Relaxed structures from a DFT study of these cases:
- (cyclopentadienyl)tris(dimethylamido)hafnium adsorbed on a full inhibitor layer of butyl(dimethylamino)dimethylsilane (bound by SiMe2(nBu)(NMe2) → SiC8H20N* + ½ H2; 1.9 per nm²) on bare Ru(0001)
- the reaction HfCp(NMe2)3 → C11H22HfN3* + H* (by C-H scission; HfCp(NMe2)3 = (cyclopentadienyl)tris(dimethylamido)hafnium) at a full inhibitor layer of butyl(dimethylamino)dimethylsilane (bound by SiMe2(nBu)(NMe2) → SiC8H20N* + ½ H2; 1.9 per nm²) on bare Ru(0001)
- the reaction HfCp(NMe2)3 → Hf(C5H5)(NMe2)2* + NMe2* (HfCp(NMe2)3 = (cyclopentadienyl)tris(dimethylamido)hafnium) at a full inhibitor layer of butyl(dimethylamino)dimethylsilane (bound by SiMe2(nBu)(NMe2) → SiC8H20N* + ½ H2; 1.9 per nm²) on bare Ru(0001)
- the reaction [C8H20NSi]* + HfCp(NMe2)3 → NMe2* + [C8H20NSi]Hf(C5H5)(NMe2)2* (HfCp(NMe2)3 = (cyclopentadienyl)tris(dimethylamido)hafnium) at a full inhibitor layer of butyl(dimethylamino)dimethylsilane (bound by SiMe2(nBu)(NMe2) → SiC8H20N* + ½ H2; 1.9 per nm²) on bare Ru(0001)
- (cyclopentadienyl)tris(dimethylamido)hafnium adsorbed on a full inhibitor layer of butyl(dimethylamino)dimethylsilane (bound by SiMe2(nBu)(NMe2) → SiC8H20N* + ½ H2; 1.9 per nm²), less one molecule per cell, on bare Ru(0001)
- the reaction HfCp(NMe2)3 → C11H22HfN3* + H* (by C-H scission; HfCp(NMe2)3 = (cyclopentadienyl)tris(dimethylamido)hafnium) at a full inhibitor layer of butyl(dimethylamino)dimethylsilane (bound by SiMe2(nBu)(NMe2) → SiC8H20N* + ½ H2; 1.9 per nm²), less one molecule per cell, on bare Ru(0001)

They can include metastable forms and reference structures, such as a clean host or a free molecule. Learned potentials proposed many of the starting structures, and made any amorphous part.

A slab (C35H83HfN6Ru100Si3), relaxed in r2SCAN+rVV10 with the first 50 atoms held:
228
Lattice="13.485 0 0 -6.7425 11.6784 0 0 0 30" pbc="T T F"
Ru 0 1.557 6
Ru 2.697 1.557 6
Ru 5.394 1.557 6
Ru 8.091 1.557 6
Ru 10.788 1.557 6
Ru -1.349 3.893 6
Ru 1.348 3.893 6
Ru 4.045 3.893 6
Ru 6.742 3.893 6
Ru 9.439 3.893 6
Ru -2.697 6.229 6
Ru 0 6.229 6
Ru 2.697 6.229 6
Ru 5.394 6.229 6
Ru 8.091 6.229 6
Ru -4.046 8.564 6
Ru -1.349 8.564 6
Ru 1.348 8.564 6
Ru 4.045 8.564 6
Ru 6.742 8.564 6
Ru -5.394 10.9 6
Ru -2.697 10.9 6
Ru 0 10.9 6
Ru 2.697 10.9 6
Ru 5.394 10.9 6
Ru 1.348 0.779 8.126
Ru 4.045 0.779 8.126
Ru 6.742 0.779 8.126
Ru 9.439 0.779 8.126
Ru 12.136 0.779 8.126
Ru 0 3.114 8.126
Ru 2.697 3.114 8.126
Ru 5.394 3.114 8.126
Ru 8.091 3.114 8.126
Ru 10.788 3.114 8.126
Ru -1.349 5.45 8.126
Ru 1.348 5.45 8.126
Ru 4.045 5.45 8.126
Ru 6.742 5.45 8.126
Ru 9.439 5.45 8.126
Ru -2.697 7.786 8.126
Ru 0 7.786 8.126
Ru 2.697 7.786 8.126
Ru 5.394 7.786 8.126
Ru 8.091 7.786 8.126
Ru -4.046 10.121 8.126
Ru -1.349 10.121 8.126
Ru 1.348 10.121 8.126
Ru 4.045 10.121 8.126
Ru 6.742 10.121 8.126
Ru 10.798 1.549 10.247
Ru 2.694 1.553 10.249
Ru 5.389 1.569 10.247
Ru 8.091 1.559 10.25
Ru 4.047 3.895 10.238
Ru -2.696 6.215 10.246
Ru -4.058 8.557 10.242
Ru -1.336 8.561 10.247
Ru 6.74 8.563 10.246
Ru 0.006 10.895 10.243
Ru -0.004 1.553 10.258
Ru -1.346 3.892 10.251
Ru 1.347 3.894 10.255
Ru 6.733 3.9 10.255
Ru 9.437 3.888 10.253
Ru -0.001 6.238 10.262
Ru 2.689 6.23 10.255
Ru 5.398 6.221 10.264
Ru 8.083 6.23 10.25
Ru 1.34 8.563 10.253
Ru 4.045 8.57 10.255
Ru -5.4 10.905 10.256
Ru -2.685 10.903 10.26
Ru 2.712 10.896 10.252
Ru 5.391 10.903 10.267
Ru 1.381 0.79 12.29
Ru 4.027 0.795 12.297
Ru 6.744 0.752 12.284
Ru 9.399 0.782 12.28
Ru 0.023 3.135 12.296
Ru 2.675 3.105 12.288
Ru 8.116 3.088 12.271
Ru 10.785 3.131 12.289
Ru -1.352 5.416 12.296
Ru 1.352 5.428 12.291
Ru 9.467 5.442 12.286
Ru 4.019 5.455 12.306
Ru -2.729 7.786 12.291
Ru 2.705 7.762 12.286
Ru 5.386 7.777 12.282
Ru 8.07 7.791 12.282
Ru -4.032 10.134 12.315
Ru -1.384 10.092 12.332
Ru 1.338 10.147 12.286
Ru 6.765 10.104 12.305
Ru 12.142 0.8 12.393
Ru 5.407 3.084 12.352
Ru 6.767 5.456 12.398
Ru 0.023 7.774 12.416
Ru 4.046 10.102 12.361
C -2.517 9.281 14.003
H -2.879 8.18 14.141
H -3.371 9.859 14.436
C 5.634 2.761 14.471
H 3.464 5.127 14.456
C 3.96 10.009 14.509
H 7.429 9.959 14.476
H 10.821 2.674 14.632
H 9.063 5.456 14.585
N 12.057 0.949 14.677
H 9.938 1.132 14.744
H 6.542 2.186 14.708
N 6.939 5.435 14.683
N -0.076 7.794 14.743
H 4.782 2.158 14.815
H -0.315 2.743 14.774
H 8.347 3.842 14.828
H 5.981 7.322 14.839
H 7.747 7.375 14.834
H 3.991 8.962 14.836
H 2.99 10.407 14.84
H 0.657 1.268 14.905
H 0.083 5.693 14.867
H -1.581 6.293 14.88
H 1.941 7.193 14.879
H 0.542 10.962 14.873
H 1.683 8.938 14.996
C 10.833 1.666 15.082
C 8.252 4.901 15.092
C -0.289 1.726 15.196
C -0.567 6.491 15.244
C 6.877 6.812 15.201
C 1.284 7.971 15.287
Si -1.146 9.172 15.264
Si 5.639 4.358 15.386
C 4.007 5.287 15.414
C 6.974 10.229 15.445
Si 5.254 10.954 15.402
H 4.191 6.365 15.471
H -0.973 11.537 15.471
H 2.175 3.183 15.56
C -0.216 10.755 15.641
H -5.811 10.914 15.934
H 6.941 9.313 16.041
H 10.79 1.791 16.173
H 8.4 5.016 16.173
H -0.341 1.814 16.29
H -0.563 6.464 16.343
H 6.889 6.829 16.303
H 1.288 7.889 16.385
C 2.638 3.413 16.529
C 3.055 4.878 16.546
H 2.148 5.494 16.499
H 8.35 0.943 16.588
H 3.521 2.769 16.599
H -2.715 7.864 16.687
H -1.686 4.089 16.825
H 4.859 8.397 16.906
C -1.994 8.666 16.865
C 0.371 10.92 17.045
H 6.726 1.344 17.098
H -2.784 5.431 17.147
H 10.092 3.763 17.154
C 6.133 4.144 17.201
H -2.557 9.532 17.229
H 1.217 10.235 17.189
C 4.786 11.211 17.228
C 7.567 0.674 17.309
H 7.083 3.617 17.312
H 3.7 11.357 17.282
C -2.544 4.406 17.439
H 3.518 5.105 17.515
H 11.969 0.472 17.584
H 0.76 3.669 17.576
H 1.426 2.037 17.711
C 1.687 3.097 17.674
H 5.376 3.552 17.722
H 6.21 5.101 17.726
H -1.33 8.342 17.671
H 8.948 6.75 17.778
H -0.372 10.646 17.804
C 4.563 8.736 17.906
H 3.471 8.842 17.872
H 6.282 9.984 18.208
C 5.191 10.094 18.199
H -0.989 2.634 18.618
H 2.133 3.363 18.636
H 0.587 7.32 18.595
C 8.058 0.898 18.731
H 4.499 6.72 18.731
H 8.373 1.933 18.89
N -2.249 4.313 18.853
H 0.168 5.629 18.948
C 8.924 6.8 18.857
C 4.959 7.689 18.939
H 8.911 0.254 18.965
H 10.809 2.239 18.967
H 6.044 7.548 18.961
C 11.615 2.955 19.194
H 4.916 10.384 19.221
H -3.588 8.756 19.273
H 7.941 4.881 19.426
C 0.278 6.62 19.39
H 7.269 0.676 19.455
C -4.073 7.867 19.646
C 8.388 5.818 19.727
H -0.548 9.111 19.776
H 4.649 7.994 19.942
N -0.96 7.046 20.02
H 1.106 6.584 20.115
Hf -2.593 5.827 20.184
H -1.626 2.876 20.253
C -0.807 8.381 20.56
C -4.303 7.546 21.002
H -1.723 8.72 21.046
C 8.548 6.28 21.052
H 0 8.419 21.306
H 9.622 3.623 21.718
N -2.172 4.864 21.925
H 8.246 5.761 21.949
H -4.039 8.152 21.857
C 10.416 3.849 22.437
H -0.406 5.864 22.438
H 10.951 2.907 22.631
C -1.077 5.106 22.841
H -0.494 4.189 23.015
H 9.939 4.153 23.382
H -1.434 5.45 23.824

A slab (C35H83HfN6Ru100Si3), relaxed in r2SCAN+rVV10 with the first 50 atoms held:
228
Lattice="13.485 0 0 -6.7425 11.6784 0 0 0 30" pbc="T T F"
Ru 0 1.557 6
Ru 2.697 1.557 6
Ru 5.394 1.557 6
Ru 8.091 1.557 6
Ru 10.788 1.557 6
Ru -1.349 3.893 6
Ru 1.348 3.893 6
Ru 4.045 3.893 6
Ru 6.742 3.893 6
Ru 9.439 3.893 6
Ru -2.697 6.229 6
Ru 0 6.229 6
Ru 2.697 6.229 6
Ru 5.394 6.229 6
Ru 8.091 6.229 6
Ru -4.046 8.564 6
Ru -1.349 8.564 6
Ru 1.348 8.564 6
Ru 4.045 8.564 6
Ru 6.742 8.564 6
Ru -5.394 10.9 6
Ru -2.697 10.9 6
Ru 0 10.9 6
Ru 2.697 10.9 6
Ru 5.394 10.9 6
Ru 1.348 0.779 8.126
Ru 4.045 0.779 8.126
Ru 6.742 0.779 8.126
Ru 9.439 0.779 8.126
Ru 12.136 0.779 8.126
Ru 0 3.114 8.126
Ru 2.697 3.114 8.126
Ru 5.394 3.114 8.126
Ru 8.091 3.114 8.126
Ru 10.788 3.114 8.126
Ru -1.349 5.45 8.126
Ru 1.348 5.45 8.126
Ru 4.045 5.45 8.126
Ru 6.742 5.45 8.126
Ru 9.439 5.45 8.126
Ru -2.697 7.786 8.126
Ru 0 7.786 8.126
Ru 2.697 7.786 8.126
Ru 5.394 7.786 8.126
Ru 8.091 7.786 8.126
Ru -4.046 10.121 8.126
Ru -1.349 10.121 8.126
Ru 1.348 10.121 8.126
Ru 4.045 10.121 8.126
Ru 6.742 10.121 8.126
Ru 5.385 1.565 10.249
Ru 4.043 3.896 10.231
Ru -2.694 6.217 10.25
Ru 2.697 6.226 10.25
Ru -4.06 8.557 10.24
Ru 4.036 8.556 10.246
Ru -5.397 10.904 10.242
Ru 0.004 10.89 10.242
Ru 2.684 10.905 10.238
Ru 5.4 10.909 10.248
Ru -0.001 1.548 10.258
Ru 10.796 1.548 10.254
Ru 2.698 1.554 10.251
Ru 8.101 1.552 10.253
Ru -1.349 3.889 10.253
Ru 1.348 3.889 10.251
Ru 6.735 3.904 10.254
Ru 9.441 3.89 10.253
Ru -0.001 6.235 10.257
Ru 5.397 6.212 10.276
Ru 8.08 6.226 10.256
Ru -1.336 8.562 10.252
Ru 1.341 8.565 10.256
Ru 6.752 8.57 10.25
Ru -2.679 10.902 10.262
Ru 9.429 0.75 12.288
Ru 1.378 0.778 12.29
Ru 4.007 0.796 12.304
Ru 6.731 0.753 12.297
Ru 0.014 3.132 12.291
Ru 2.696 3.1 12.295
Ru 5.438 3.081 12.344
Ru 8.092 3.073 12.297
Ru 10.796 3.13 12.291
Ru -1.351 5.41 12.295
Ru 1.374 5.415 12.286
Ru 4.017 5.439 12.302
Ru 9.467 5.446 12.294
Ru 2.692 7.749 12.287
Ru -2.726 7.788 12.294
Ru 5.39 7.788 12.291
Ru 8.088 7.791 12.286
Ru -4.049 10.136 12.304
Ru -1.387 10.083 12.346
Ru 1.347 10.138 12.293
Ru 4.019 10.103 12.288
Ru 6.688 10.105 12.349
Ru 12.149 0.818 12.406
Ru 6.767 5.468 12.411
Ru 0.042 7.765 12.407
C -2.425 9.249 14.039
C 5.361 9.638 14.016
C 6.646 2.593 14.104
H -2.828 8.156 14.141
H 4.215 9.89 14.121
H 7.787 2.736 14.19
H 5.383 8.615 14.431
H 6.522 1.574 14.523
H -3.258 9.829 14.494
H 3.764 4.181 14.619
H 8.974 6.172 14.61
N 7.013 5.394 14.716
N 0.043 7.712 14.742
N 12.247 0.841 14.753
H 0.772 1.536 14.841
H 8.909 4.403 14.776
H 0.255 5.612 14.81
H 2.067 7.119 14.824
H 10.135 0.671 14.937
H 10.756 2.328 14.858
H -0.462 2.803 14.871
H -1.423 6.174 14.866
H 7.08 7.471 15.014
H 1.812 8.869 14.967
H 0.572 10.885 14.973
C 8.442 5.337 15.097
H 5.452 6.763 15.056
C -0.213 1.795 15.232
C -0.407 6.385 15.218
H -5.118 11.141 15.171
C 10.948 1.327 15.266
Si 6.128 3.921 15.318
C 1.418 7.894 15.258
Si -1.064 9.045 15.299
Si 5.893 10.834 15.328
H 3.255 1.614 15.441
C 6.489 6.612 15.351
C 4.296 4.278 15.577
C -0.124 10.59 15.771
H -0.903 11.368 15.761
H 4.174 5.324 15.879
H 7.923 9.611 15.914
C -5.815 10.676 15.871
H 4.853 1.667 16.134
H 8.566 5.445 16.181
H -0.178 1.814 16.331
H -0.379 6.331 16.316
H 10.949 1.384 16.365
C 3.801 1.885 16.355
H 6.556 6.55 16.447
H 1.444 7.793 16.354
H 4.541 8.382 16.481
C 3.634 3.376 16.626
H -2.7 7.696 16.578
H 2.563 3.609 16.673
H 3.78 10.722 16.657
H 8.359 0.758 16.777
C -1.948 8.444 16.848
C 4.831 10.484 16.86
H -5.667 11.101 16.867
H 7.858 3.265 17.033
C 6.833 3.64 17.045
H 1.454 9.937 17.106
C 0.574 10.59 17.133
H -2.521 5.34 17.18
C 4.93 9.016 17.288
H -2.483 9.294 17.287
H -3.29 11.641 17.315
H 5.982 8.728 17.415
C 3.36 1.029 17.532
C 7.739 0.308 17.563
H 6.842 0.929 17.626
H 6.228 2.928 17.606
H 4.037 3.607 17.62
H 6.835 4.573 17.62
H -1.316 8.013 17.628
H 5.138 11.137 17.689
H 2.316 1.226 17.792
H -0.736 3.652 17.768
H -0.085 10.172 17.904
C 10.395 5.174 18.085
H 3.827 6.579 18.09
H 0.942 3.422 18.262
H 3.964 1.248 18.418
H 10.508 2.966 18.358
H 3.124 8.958 18.458
H -0.259 2.18 18.638
C -0.103 3.271 18.57
C 4.175 8.666 18.566
C 10.152 3.925 18.701
H -3.708 7.238 18.661
H 0.686 7.9 18.717
H 2.678 11.463 18.833
C 8.477 0.333 18.893
C 9.765 6.178 18.866
C 4.267 7.18 18.891
H 5.309 6.866 19
H 8.699 1.356 19.203
H 1.039 6.229 19.206
H 4.572 9.26 19.398
C 0.636 7.182 19.552
H -1.323 9.027 19.738
H 1.134 11.547 19.681
N -0.38 3.93 19.825
H 3.745 6.931 19.816
C 9.387 4.153 19.865
C 9.145 5.544 19.966
N -0.712 7.013 20.045
Hf -1.822 5.308 20.244
H 1.304 7.574 20.336
C -1.257 8.265 20.53
H 9.053 3.394 20.557
H 1.588 3.699 20.567
C 0.547 3.474 20.845
H 8.599 6.038 20.757
H -2.264 8.122 20.937
H 0.478 2.386 20.994
H -0.637 8.687 21.336
H 0.343 3.953 21.804
N -2.107 5.302 22.276
H 9.484 4.414 22.523
H -0.244 6.266 22.514
C 10.298 4.828 23.115
C -1.064 5.873 23.117
H 9.888 5.64 23.735
H -1.456 6.696 23.733
H 10.641 4.044 23.806
H -0.65 5.122 23.807

A slab (C24H60N3Ru100Si3), relaxed in r2SCAN+rVV10 with the first 50 atoms held:
190
Lattice="13.485 0 0 -6.7425 11.6784 0 0 0 27.5" pbc="T T F"
Ru 0 1.557 6
Ru 2.697 1.557 6
Ru 5.394 1.557 6
Ru 8.091 1.557 6
Ru 10.788 1.557 6
Ru -1.349 3.893 6
Ru 1.348 3.893 6
Ru 4.045 3.893 6
Ru 6.742 3.893 6
Ru 9.439 3.893 6
Ru -2.697 6.229 6
Ru 0 6.229 6
Ru 2.697 6.229 6
Ru 5.394 6.229 6
Ru 8.091 6.229 6
Ru -4.046 8.564 6
Ru -1.349 8.564 6
Ru 1.348 8.564 6
Ru 4.045 8.564 6
Ru 6.742 8.564 6
Ru -5.394 10.9 6
Ru -2.697 10.9 6
Ru 0 10.9 6
Ru 2.697 10.9 6
Ru 5.394 10.9 6
Ru 1.348 0.779 8.126
Ru 4.045 0.779 8.126
Ru 6.742 0.779 8.126
Ru 9.439 0.779 8.126
Ru 12.136 0.779 8.126
Ru 0 3.114 8.126
Ru 2.697 3.114 8.126
Ru 5.394 3.114 8.126
Ru 8.091 3.114 8.126
Ru 10.788 3.114 8.126
Ru -1.349 5.45 8.126
Ru 1.348 5.45 8.126
Ru 4.045 5.45 8.126
Ru 6.742 5.45 8.126
Ru 9.439 5.45 8.126
Ru -2.697 7.786 8.126
Ru 0 7.786 8.126
Ru 2.697 7.786 8.126
Ru 5.394 7.786 8.126
Ru 8.091 7.786 8.126
Ru -4.046 10.121 8.126
Ru -1.349 10.121 8.126
Ru 1.348 10.121 8.126
Ru 4.045 10.121 8.126
Ru 6.742 10.121 8.126
Ru 5.385 1.564 10.25
Ru 4.043 3.896 10.231
Ru 2.698 6.226 10.249
Ru -4.059 8.556 10.24
Ru 4.036 8.556 10.245
Ru 6.753 8.571 10.25
Ru -5.398 10.904 10.241
Ru 0.001 10.889 10.245
Ru 2.683 10.905 10.238
Ru 5.4 10.91 10.249
Ru 0 1.549 10.259
Ru 10.797 1.549 10.254
Ru 2.698 1.554 10.252
Ru 8.101 1.552 10.253
Ru -1.349 3.889 10.253
Ru 1.349 3.888 10.252
Ru 6.735 3.904 10.254
Ru 9.441 3.89 10.251
Ru -2.694 6.218 10.25
Ru -0.001 6.235 10.257
Ru 5.398 6.212 10.275
Ru 8.08 6.227 10.255
Ru -1.336 8.562 10.255
Ru 1.341 8.565 10.256
Ru -2.678 10.902 10.263
Ru 9.429 0.75 12.286
Ru 1.378 0.778 12.292
Ru 4.007 0.795 12.307
Ru 6.73 0.753 12.298
Ru 0.016 3.131 12.292
Ru 2.696 3.099 12.296
Ru 5.438 3.082 12.345
Ru 8.093 3.074 12.296
Ru 10.796 3.132 12.288
Ru -1.352 5.41 12.294
Ru 1.376 5.415 12.285
Ru 4.018 5.439 12.302
Ru 9.467 5.446 12.293
Ru -2.727 7.792 12.295
Ru 2.695 7.75 12.286
Ru 5.391 7.787 12.289
Ru 8.089 7.792 12.286
Ru -4.054 10.136 12.3
Ru 1.347 10.137 12.294
Ru 4.019 10.103 12.287
Ru 6.687 10.106 12.349
Ru 12.15 0.821 12.407
Ru 6.767 5.469 12.41
Ru 0.045 7.764 12.407
Ru -1.391 10.078 12.352
C 5.361 9.652 14.02
C 6.656 2.595 14.1
C -2.412 9.225 14.068
H 4.215 9.902 14.124
H 7.797 2.745 14.186
H -2.833 8.143 14.157
H 5.386 8.631 14.438
H 6.54 1.574 14.517
H -3.236 9.82 14.515
H 3.756 4.18 14.629
H 8.962 6.189 14.608
N 7.009 5.397 14.722
N 0.056 7.694 14.736
N 12.208 0.852 14.76
H 10.658 2.277 14.824
H 8.911 4.422 14.78
H 0.285 5.595 14.792
H -1.4 6.143 14.822
H 2.079 7.101 14.829
H 10.1 0.598 14.89
H 0.703 1.613 14.939
H -0.57 2.837 14.876
H 0.565 10.853 14.947
H 5.434 6.755 15.042
H 7.057 7.475 15.018
H 1.823 8.851 14.968
C 8.439 5.352 15.1
H -5.127 11.21 15.134
C 10.878 1.286 15.239
C -0.391 6.359 15.193
C -0.307 1.847 15.272
Si 6.127 3.919 15.31
C 6.469 6.611 15.349
C 1.428 7.876 15.258
Si -1.05 9.015 15.322
Si 5.895 10.855 15.326
H 3.255 1.591 15.401
C 4.294 4.259 15.585
H -0.897 11.344 15.749
C -0.114 10.57 15.763
C -5.805 10.726 15.84
H 4.167 5.298 15.911
H -5.529 9.666 15.869
H 4.872 1.644 16.046
H 8.568 5.468 16.184
H 10.848 1.346 16.336
C 3.825 1.844 16.304
H -0.388 6.296 16.29
H -0.334 1.892 16.372
H 6.522 6.553 16.446
H 1.45 7.778 16.355
H 4.582 8.386 16.495
C 3.65 3.327 16.619
H 8.373 0.765 16.653
H 2.577 3.55 16.693
H -2.539 7.572 16.721
H 3.8 10.719 16.667
H -5.65 11.145 16.837
C -1.866 8.411 16.911
C 4.853 10.49 16.867
H 7.865 3.289 17.027
C 6.832 3.642 17.04
H 1.494 9.962 17.081
C 0.612 10.611 17.109
H -3.232 11.572 17.216
C 4.959 9.026 17.303
H -2.468 9.228 17.321
H 6.01 8.744 17.445
C 7.78 0.346 17.476
C 3.432 0.953 17.471
H 6.879 0.962 17.536
H 6.241 2.911 17.592
H 4.068 3.534 17.612
H 6.799 4.572 17.617
H -1.158 8.108 17.687
H 5.156 11.149 17.692
H 2.401 1.145 17.782
H -0.027 10.219 17.909
H 3.84 6.598 18.092
H 4.075 1.141 18.336
H 3.14 8.986 18.446
C 4.185 8.684 18.572
H 2.737 11.537 18.733
C 8.554 0.438 18.781
C 4.257 7.199 18.905
H 8.819 1.471 19.019
H 5.293 6.88 19.049
H 4.574 9.278 19.407
H 7.963 0.047 19.614
H 3.705 6.957 19.814

A slab (C35H83HfN6Ru100Si3), relaxed in r2SCAN+rVV10 with the first 50 atoms held:
228
Lattice="13.485 0 0 -6.7425 11.6784 0 0 0 30" pbc="T T F"
Ru 0 1.557 6
Ru 2.697 1.557 6
Ru 5.394 1.557 6
Ru 8.091 1.557 6
Ru 10.788 1.557 6
Ru -1.349 3.893 6
Ru 1.348 3.893 6
Ru 4.045 3.893 6
Ru 6.742 3.893 6
Ru 9.439 3.893 6
Ru -2.697 6.229 6
Ru 0 6.229 6
Ru 2.697 6.229 6
Ru 5.394 6.229 6
Ru 8.091 6.229 6
Ru -4.046 8.564 6
Ru -1.349 8.564 6
Ru 1.348 8.564 6
Ru 4.045 8.564 6
Ru 6.742 8.564 6
Ru -5.394 10.9 6
Ru -2.697 10.9 6
Ru 0 10.9 6
Ru 2.697 10.9 6
Ru 5.394 10.9 6
Ru 1.348 0.779 8.126
Ru 4.045 0.779 8.126
Ru 6.742 0.779 8.126
Ru 9.439 0.779 8.126
Ru 12.136 0.779 8.126
Ru 0 3.114 8.126
Ru 2.697 3.114 8.126
Ru 5.394 3.114 8.126
Ru 8.091 3.114 8.126
Ru 10.788 3.114 8.126
Ru -1.349 5.45 8.126
Ru 1.348 5.45 8.126
Ru 4.045 5.45 8.126
Ru 6.742 5.45 8.126
Ru 9.439 5.45 8.126
Ru -2.697 7.786 8.126
Ru 0 7.786 8.126
Ru 2.697 7.786 8.126
Ru 5.394 7.786 8.126
Ru 8.091 7.786 8.126
Ru -4.046 10.121 8.126
Ru -1.349 10.121 8.126
Ru 1.348 10.121 8.126
Ru 4.045 10.121 8.126
Ru 6.742 10.121 8.126
Ru 10.796 1.55 10.249
Ru -1.353 3.889 10.25
Ru -2.698 6.222 10.249
Ru 0.002 6.231 10.247
Ru 2.695 6.226 10.239
Ru 5.395 6.222 10.245
Ru 8.087 6.232 10.247
Ru -4.051 8.56 10.242
Ru 4.039 8.556 10.245
Ru -5.392 10.904 10.237
Ru -0.001 10.9 10.225
Ru 2.693 10.897 10.248
Ru -0.009 1.542 10.265
Ru 2.697 1.552 10.257
Ru 5.378 1.565 10.264
Ru 8.089 1.555 10.254
Ru 1.343 3.886 10.251
Ru 4.048 3.886 10.255
Ru 6.736 3.893 10.251
Ru 9.44 3.893 10.267
Ru -1.331 8.561 10.256
Ru 1.343 8.565 10.252
Ru 6.752 8.574 10.255
Ru -2.682 10.914 10.26
Ru 5.4 10.907 10.252
Ru 1.339 0.768 12.295
Ru 6.759 0.762 12.271
Ru 9.395 0.78 12.286
Ru 0.012 3.111 12.287
Ru 2.662 3.12 12.302
Ru 8.103 3.106 12.29
Ru 10.78 3.114 12.317
Ru -1.331 5.413 12.304
Ru 1.362 5.41 12.27
Ru 4.023 5.473 12.277
Ru 6.756 5.476 12.277
Ru 9.424 5.459 12.347
Ru -2.701 7.802 12.302
Ru 2.7 7.757 12.281
Ru 5.422 7.766 12.308
Ru 8.105 7.772 12.299
Ru -4.066 10.123 12.278
Ru -1.369 10.059 12.327
Ru 1.337 10.142 12.288
Ru 4.032 10.08 12.29
Ru 6.703 10.097 12.346
Ru 4.053 0.781 12.395
Ru 12.116 0.796 12.408
Ru 5.409 3.154 12.394
Ru 0.05 7.746 12.396
H 10.754 4.652 13.395
C -2.202 9.217 14.129
C 5.501 9.539 14.055
H -2.593 8.141 14.23
H 4.359 9.689 14.161
C 4.32 0.708 14.547
H 7.661 3.467 14.533
H 2.62 3.802 14.469
H 5.628 8.511 14.468
H -3.013 9.812 14.578
H 1.408 0.351 14.748
N 5.556 3.357 14.715
H 6.167 5.385 14.731
H -0.137 5.475 14.708
H 8.197 5.996 14.718
N 0.122 7.573 14.716
H 0.483 11.098 14.675
H 3.206 11.357 14.704
H 5.265 0.194 14.752
N 11.842 0.65 14.763
H 9.888 1.446 14.765
H 1.946 6.533 14.846
H 2.122 8.285 14.757
H 7.027 1.845 14.892
H 4.426 5.147 14.86
H 3.531 0.068 14.954
H 11.781 2.729 15.016
H -1.63 6.385 14.985
C 10.419 0.561 15.145
H -0.085 2.045 15.085
C 6.899 2.908 15.108
H 1.869 2.444 15.25
C 5.394 4.744 15.175
C -0.561 6.357 15.207
C 1.516 7.48 15.185
H 8.618 8.258 15.273
Si -0.746 9.055 15.286
Si 6.013 10.854 15.27
C 12.366 1.878 15.381
Si 4.285 2.291 15.45
C 2.648 3.196 15.401
H -5.049 10.494 15.532
C -5.702 11.368 15.541
H 1.509 10.025 15.56
C 0.5 10.449 15.563
C 8.71 5.747 15.65
H 9.081 4.737 15.785
H 10.301 0.524 16.239
H 7.092 3.096 16.177
H 1.582 4.883 16.229
H 5.478 4.805 16.273
H -0.416 6.252 16.293
H 1.573 7.522 16.284
C 8.386 7.976 16.311
H 7.296 8.01 16.427
H 1.151 0.198 16.507
H 12.292 1.832 16.48
H -2.369 4.14 16.495
C 2.264 4.103 16.577
N 8.903 6.642 16.598
H 4.749 8.329 16.608
H 7.453 0.605 16.688
H 3.471 9.51 16.66
C 0.313 11.273 16.844
H -2.286 7.912 16.871
H 3.141 4.635 16.967
C -1.48 8.642 16.974
H -4.65 8.708 16.987
C 5.448 10.334 17.019
H -0.751 11.409 17.056
C 4.408 9.221 17.151
C 4.726 2.138 17.291
H 9.482 2.344 17.296
H 0.626 2.967 17.356
H -1.916 9.546 17.411
H 5.77 1.882 17.468
C -2.311 4.455 17.544
H -2.132 5.543 17.533
H 6.362 10.021 17.545
H 5.11 11.226 17.569
H 4.128 1.332 17.728
C 1.575 3.372 17.725
H -0.762 8.241 17.696
H 6.137 6.421 17.819
H 4.498 3.049 17.851
H 2.169 2.51 18.039
H -1.423 3.998 18.001
H 2.087 10.811 17.955
H 0.826 9.613 18.126
C 1.004 10.691 18.072
H 3.6 6.769 18.209
C 9.67 2.728 18.308
N 9.959 4.138 18.284
H 6.719 3.874 18.432
H 2.213 7.84 18.368
H 0.78 5.187 18.609
Hf 9.159 5.931 18.637
C 4.129 8.838 18.602
H 10.509 2.152 18.724
C 6.659 6.081 18.702
C 3.212 7.633 18.757
H 8.786 2.531 18.914
C 1.328 4.289 18.915
C 6.96 4.741 19.028
H 5.084 8.63 19.094
H 3.705 9.701 19.129
H 7.419 0.75 19.331
H 2.273 4.623 19.352
C 0.542 11.344 19.367
H -0.523 11.16 19.535
N -2.924 7.052 19.596
H -4.124 8.788 19.584
H 0.753 3.796 19.703
C 7.166 6.906 19.74
H -2.394 9.088 19.708
H -0.821 7.194 19.785
H 3.107 7.339 19.804
H 7.098 7.983 19.784
H -1.477 5.549 19.875
C -3.197 8.409 20.024
C -1.667 6.588 20.146
H 1.09 10.966 20.234
C 7.659 4.737 20.263
C 7.774 6.073 20.708
H 8.038 3.865 20.774
H -3.285 8.485 21.119
H -1.665 6.653 21.245
H 8.265 6.405 21.61
